| crystal | space group | case | functional | remark | result |
|---|---|---|---|---|---|
| Pd3NiSi3Ge | Pm, no. 6 | - | optB88-vdW | doubtful: it includes the strain energy of another functional's geometry | formation energy referenced to the Pm phases of Pd3NiGe4 and Pd3NiSi4 3.528 meV per atom |
| Hf2Ti3CN4 | I4mm, no. 107 | (110)-oriented surface, 6.5-Å-thick slab | DFT-PBEsol | - | DOS near EF (about ±0.2 eV) 0.345 states/eV per atom |
| RhPt3Sb8 | R-3, no. 148 | - | DFT-PBEsol | - | compression modulus 122 GPa |
| CuC3NH4I | - | neutral hydrogen vacancy (site 4 of 4) in a sheet, 40-site supercell | DFT-PBEsol | doubtful | IP 4.51 eV |
| SrHf2N3 | Immm, no. 71 | neutral nitrogen vacancy (4-fold site), 30-site supercell, all Δμ = 0 relative to the elemental phases | r²SCAN+SOC | doubtful: it includes the strain energy of another functional's geometry | defect formation enthalpy ΔHf 4.24 eV |
| MgZrCo | Cmcm, no. 63 | - | EAM (force field) | doubtful: it relaxed to a cell whose proportions differ from the given one's by over 8% | compression modulus 100 GPa |
| Na4H4Cl5F3 | Cm, no. 8 | - | PET-MAD-S 1.6+D3(BJ) (machine-learned potential) | - | compression modulus 19 GPa |
| ordered Cd0.5Zn0.5SnAs2 | I-4, no. 82 | zinc-site indium, 1 out of 5 | DFT-r2SCAN | - | a-axis lattice constant 6.032 Å; c-axis lattice parameter 12.01 Å; doped-site bond distance d_avg, averaged over the 4 nearest neighbours 2.655 Å; relative change in volume per atom 2.047 % |
| PdAu4In | C2/m, no. 12 | (100)-oriented surface, 17.4-Å-thick slab | DFT-HSE06 | - | DOS near EF (about ±0.2 eV) 0.288 states/eV per atom |
| dihafnium nitride | Pnnm, no. 58 | (001)-oriented surface, 6.4-Å-thick slab | optB88-vdW | - | DOS near EF (about ±0.2 eV) 0.858 states/eV per atom |
| AlNbO4 | P2/c | neutral O vacancy (next to 2 Al and 1 Nb), 48-atom cell | DFT-r2SCAN | - | average outward displacement of the defect's nearest neighbors 0.307 Å; displacement d_max of the most displaced host atom 0.505 Å |
| TaW3Mo2N6 | P3m1, no. 156 | - | DFT-r2SCAN | - | a-axis lattice constant 2.959 Å; c-axis lattice parameter 18.86 Å |